Calculations on the etch step (*Si)2(*SiH)Si(OH) + H2O(g) → (*Si)(*SiH)Si(OH)2 + *SiH (H2O breaking the Si-Si back bond) on Si(100) 2×1 with each dimer OH-capped on one atom and H-capped on the other, the OH-capped atoms all on the same side of the row (A = 1.18 nm² per surface cell) with r²SCAN+rVV10 (remark: this method missed its lab check on barriers) yield an activation barrier relative to the adsorbed state of 1.61 eV, a TS energy relative to separated reactants of 0.91 eV and a reverse barrier of 1.52 eV.
With ωB97M-V//r²SCAN+rVV10, we obtain for the reaction O-H* + (O)2GaEt* → (O)3Ga* + C2H6 (later ligand exchange; following O-H* + GaEt3 → O-GaEt2* + C2H6 and then O-H* + O-GaEt2* → (O)2GaEt* + C2H6; the grafted Ga is bonded to two O of the surface) on amorphous SiO2 with 4.1×10¹⁴ OH/cm² (lateral cell area of 1.45 nm²) (remark: r2SCAN+rVV10 missed its lab check on barriers; may be largely strain; one patch of a glass that a learned potential made) an activation energy barrier (Ea) of 2.02 eV and a reverse reaction barrier relative to the adsorbed product state of 1.32 eV.
Calculations on the etch step (*Ge)(*Si)SiCl2 + Cl(g) → (*Si)SiCl3 + *Ge• (Cl• breaking the Si-Ge back bond, from the Si side; once the site has reacted with 1 Cl2) on (100)-(2×1) Si0.5Ge0.5 with one Cl on each dimer atom (A = 1.22 nm² per surface cell) with RPBE//r²SCAN+rVV10 (remark: r2SCAN+rVV10 missed its lab check on barriers; includes the strain of a crowded layer; its electronic state is in doubt; one random arrangement of the alloy; semilocal DFT tends to lower or remove radicals' barriers; the saddle covers only a later part of the step) yield a forward activation energy, relative to the initial state (IS) of 0.00 eV and an overall energy barrier (largest energy rise from any state to any later state) of 0.00 eV.
With rev-vdW-DF2//r²SCAN+rVV10, we obtain for the etch step (*N)2(*NH)Ge(NH2) + HF(g) + H2O(g) → (*N)2(*NH)GeF + H2O(g) + NH3(g) (HF replacing NH2, with H2O as the proton's relay; Ge in place of the reacting Si atom) on β-Si3N4(0001) surface with 6.0 NH2 groups and 6.0 NH groups per nm² (1.50 nm² slab model) (remark: r2SCAN+rVV10 missed its lab check on barriers) an activation barrier relative to the adsorbed reactants of 0.74 eV, a barrier height relative to the separated reactants of -0.54 eV, an activation energy of the reverse reaction starting from the adsorbed products of 0.73 eV and an overall Ea (max. rise from any state to a later one, incl. desorption) of 0.74 eV.
With rev-vdW-DF2//r²SCAN+rVV10, we obtain for the reaction SiH2Cl2(g) → SiHCl2* + H* (dissociative adsorption) at two bonded surface atoms (bare Ge and bare Ge) on H/Ge(110) surface, H-covered everywhere but the reaction site (lateral cell area of 1.36 nm²) (remark: r2SCAN+rVV10 missed its lab check on barriers) an activation barrier relative to the adsorbed state of 0.89 eV, a transition state energy with respect to the isolated reactants of 0.55 eV, a reverse barrier of 1.87 eV and an overall activation energy, largest rise from any state to a later one of 0.89 eV.